binary-encounter-Bethe (BEB) theory on Hartree-Fock orbitals with an ωB97M-V threshold predicts that gaseous Co(allyl)(CO) (name: (allyl)(carbonyl)cobalt) (remark: not checked against measurements; its ionization threshold is unsure; Hartree-Fock's electronic state may differ from DFT's) has a peak total electron-impact ionization cross section of 12.4 Å² and an electron energy at the peak of the ionization cross section of 85 eV.
binary-encounter-Bethe (BEB) theory on Hartree-Fock orbitals with an ωB97M-V threshold gives gaseous CH2OMe (name: methoxymethyl radical) a peak total electron-impact ionization cross section of 6.89 Å².
binary-encounter-Bethe (BEB) theory on Hartree-Fock orbitals with an ωB97M-V threshold gives gaseous InHI (name: hydridoiodoindium) (remark: not checked against measurements) a peak total electron-impact ionization cross section of 10.1 Å² and an electron energy at the peak of the ionization cross section of 57 eV.
binary-encounter-Bethe (BEB) theory on Hartree-Fock orbitals with an ωB97M-V threshold predicts that gaseous NbBr5 (name: niobium pentabromide) (remark: not checked against measurements; Hartree-Fock's electronic state may differ from DFT's) has a peak total electron-impact ionization cross section of 22.8 Å² and an electron energy at the peak of the ionization cross section of 64 eV.
binary-encounter-Bethe (BEB) theory on Hartree-Fock orbitals with an ωB97M-V threshold gives gaseous ZnEtCl (name: chloro(ethyl)zinc) (remark: not checked against measurements) a peak total electron-impact ionization cross section of 11.3 Å² and an electron energy at the peak of the ionization cross section of 76 eV.
binary-encounter-Bethe (BEB) theory on Hartree-Fock orbitals with an ωB97M-V threshold gives gaseous Si(O)Me2 (name: dimethyloxosilicon) (remark: not checked against measurements) a peak total electron-impact ionization cross section of 9.98 Å² and an electron energy at the peak of the ionization cross section of 78 eV.
binary-encounter-Bethe (BEB) theory on Hartree-Fock orbitals with an ωB97M-V threshold gives gaseous NEt3 (name: triethylamine) a peak total electron-impact ionization cross section of 18.5 Å².
binary-encounter-Bethe (BEB) theory on Hartree-Fock orbitals with an ωB97M-V threshold predicts that gaseous ZrI2 (name: zirconium diiodide) (remark: not checked against measurements; Hartree-Fock's electronic state may differ from DFT's) has a peak total electron-impact ionization cross section of 15.6 Å² and an electron energy at the peak of the ionization cross section of 54 eV.
binary-encounter-Bethe (BEB) theory on Hartree-Fock orbitals with an ωB97M-V threshold predicts that gaseous TeBr4 (name: tellurium tetrabromide) (remark: not checked against measurements) has a peak total electron-impact ionization cross section of 19.8 Å² and an electron energy at the peak of the ionization cross section of 62 eV.
binary-encounter-Bethe (BEB) theory on Hartree-Fock orbitals with an ωB97M-V threshold predicts that gaseous WF6(PMe3) (name: hexafluoro(trimethylphosphine)tungsten) (remark: not checked against measurements; Hartree-Fock's electronic state may differ from DFT's) has a peak total electron-impact ionization cross section of 19.1 Å² and an electron energy at the peak of the ionization cross section of 101 eV.
binary-encounter-Bethe (BEB) theory on Hartree-Fock orbitals with an ωB97M-V threshold predicts that gaseous AlMe(NH2) (name: amido(methyl)aluminium) (remark: not checked against measurements) has a peak total electron-impact ionization cross section of 9.08 Å² and an electron energy at the peak of the ionization cross section of 64 eV.
binary-encounter-Bethe (BEB) theory on Hartree-Fock orbitals with an ωB97M-V threshold predicts that gaseous C2F5Br (name: bromopentafluoroethane) (remark: not checked against measurements) has a peak total electron-impact ionization cross section of 10.5 Å² and an electron energy at the peak of the ionization cross section of 104 eV.
binary-encounter-Bethe (BEB) theory on Hartree-Fock orbitals with an ωB97M-V threshold gives gaseous Te2 (name: ditellurium) (remark: not checked against measurements; its ionization threshold is unsure) a peak total electron-impact ionization cross section of 11.8 Å² and an electron energy at the peak of the ionization cross section of 46 eV.
binary-encounter-Bethe (BEB) theory on Hartree-Fock orbitals with an ωB97M-V threshold gives gaseous MnO2F (name: fluorodioxomanganese) (remark: not checked against measurements; its ionization threshold is unsure; Hartree-Fock's electronic state may differ from DFT's; a ground state's spin is unsure) a peak total electron-impact ionization cross section of 5.81 Å² and an electron energy at the peak of the ionization cross section of 120 eV.
binary-encounter-Bethe (BEB) theory on Hartree-Fock orbitals with an ωB97M-V threshold gives gaseous CFI3 (name: fluorotriiodomethane) (remark: not checked against measurements) a peak total electron-impact ionization cross section of 17.1 Å² and an electron energy at the peak of the ionization cross section of 60 eV.
binary-encounter-Bethe (BEB) theory on Hartree-Fock orbitals with an ωB97M-V threshold predicts that gaseous BiH3 (name: bismuth trihydride) (remark: not checked against measurements) has a peak total electron-impact ionization cross section of 6.34 Å² and an electron energy at the peak of the ionization cross section of 52 eV.
binary-encounter-Bethe (BEB) theory on Hartree-Fock orbitals with an ωB97M-V threshold gives gaseous GaCl2(Me-amd) (name: dichloro(N,N'-dimethylacetamidinato)gallium) (remark: not checked against measurements) a peak total electron-impact ionization cross section of 21.8 Å² and an electron energy at the peak of the ionization cross section of 77 eV.
binary-encounter-Bethe (BEB) theory on Hartree-Fock orbitals with an ωB97M-V threshold predicts that gaseous RuF2(CO)2 (name: dicarbonyldifluororuthenium) (remark: not checked against measurements; Hartree-Fock's electronic state may differ from DFT's; a ground state's spin is unsure) has a peak total electron-impact ionization cross section of 11.0 Å² and an electron energy at the peak of the ionization cross section of 107 eV.
binary-encounter-Bethe (BEB) theory on Hartree-Fock orbitals with an ωB97M-V threshold gives gaseous BCl2(NMe3) (name: dichloro(trimethylamine)boron) (remark: not checked against measurements) a peak total electron-impact ionization cross section of 18.6 Å² and an electron energy at the peak of the ionization cross section of 72 eV.
binary-encounter-Bethe (BEB) theory on Hartree-Fock orbitals with an ωB97M-V threshold predicts that gaseous SeCl2 (name: selenium dichloride) (remark: not checked against measurements) has a peak total electron-impact ionization cross section of 10.1 Å² and an electron energy at the peak of the ionization cross section of 66 eV.
binary-encounter-Bethe (BEB) theory on Hartree-Fock orbitals with an ωB97M-V threshold gives gaseous SiH2Br2 (name: dibromosilane) (remark: not checked against measurements) a peak total electron-impact ionization cross section of 11.4 Å² and an electron energy at the peak of the ionization cross section of 62 eV.
binary-encounter-Bethe (BEB) theory on Hartree-Fock orbitals with an ωB97M-V threshold predicts that gaseous Mo(CO)5(PH3) (name: pentacarbonyl(phosphine)molybdenum) (remark: not checked against measurements; Hartree-Fock's electronic state may differ from DFT's) has a peak total electron-impact ionization cross section of 22.7 Å² and an electron energy at the peak of the ionization cross section of 84 eV.
binary-encounter-Bethe (BEB) theory on Hartree-Fock orbitals with an ωB97M-V threshold predicts that gaseous InCl2(OSiH3) (name: dichloro(siloxo)indium) (remark: not checked against measurements) has a peak total electron-impact ionization cross section of 14.7 Å² and an electron energy at the peak of the ionization cross section of 76 eV.
binary-encounter-Bethe (BEB) theory on Hartree-Fock orbitals with an ωB97M-V threshold gives gaseous AlMe(NMe2)2 (name: bis(dimethylamido)(methyl)aluminium) (remark: not checked against measurements) a peak total electron-impact ionization cross section of 21.4 Å² and an electron energy at the peak of the ionization cross section of 74 eV.
binary-encounter-Bethe (BEB) theory on Hartree-Fock orbitals with an ωB97M-V threshold predicts that gaseous Nb(NtBu)H (name: (tert-butylimido)hydridoniobium) (remark: not checked against measurements; Hartree-Fock's electronic state may differ from DFT's) has a peak total electron-impact ionization cross section of 18.8 Å² and an electron energy at the peak of the ionization cross section of 70 eV.
binary-encounter-Bethe (BEB) theory on Hartree-Fock orbitals with an ωB97M-V threshold predicts that gaseous WO(OH)2 (name: dihydroxooxotungsten) (remark: not checked against measurements; Hartree-Fock's electronic state may differ from DFT's) has a peak total electron-impact ionization cross section of 9.29 Å² and an electron energy at the peak of the ionization cross section of 88 eV.
binary-encounter-Bethe (BEB) theory on Hartree-Fock orbitals with an ωB97M-V threshold gives gaseous TiF4(thf) (name: tetrafluoro(tetrahydrofuran)titanium) (remark: not checked against measurements; Hartree-Fock's electronic state may differ from DFT's) a peak total electron-impact ionization cross section of 16.5 Å² and an electron energy at the peak of the ionization cross section of 100 eV.
binary-encounter-Bethe (BEB) theory on Hartree-Fock orbitals with an ωB97M-V threshold predicts that gaseous Ta(NEt)H3 (name: (ethylimido)trihydridotantalum) (remark: not checked against measurements; Hartree-Fock's electronic state may differ from DFT's) has a peak total electron-impact ionization cross section of 13.5 Å² and an electron energy at the peak of the ionization cross section of 70 eV.
binary-encounter-Bethe (BEB) theory on Hartree-Fock orbitals with an ωB97M-V threshold gives gaseous ZrCl4(PMe3) (name: tetrachloro(trimethylphosphine)zirconium) (remark: not checked against measurements; Hartree-Fock's electronic state may differ from DFT's) a peak total electron-impact ionization cross section of 27.2 Å² and an electron energy at the peak of the ionization cross section of 72 eV.
binary-encounter-Bethe (BEB) theory on Hartree-Fock orbitals with an ωB97M-V threshold gives gaseous GaMe2(NHMe) (name: dimethyl(methylamido)gallium) (remark: not checked against measurements) a peak total electron-impact ionization cross section of 14.3 Å² and an electron energy at the peak of the ionization cross section of 75 eV.
binary-encounter-Bethe (BEB) theory on Hartree-Fock orbitals with an ωB97M-V threshold predicts that gaseous BH2(CO) (name: carbonyldihydridoboron) (remark: not checked against measurements) has a peak total electron-impact ionization cross section of 5.15 Å² and an electron energy at the peak of the ionization cross section of 82 eV.
binary-encounter-Bethe (BEB) theory on Hartree-Fock orbitals with an ωB97M-V threshold predicts that gaseous GeMe3(acac) (name: (acetylacetonato)trimethylgermane) (remark: not checked against measurements) has a peak total electron-impact ionization cross section of 25.7 Å² and an electron energy at the peak of the ionization cross section of 78 eV.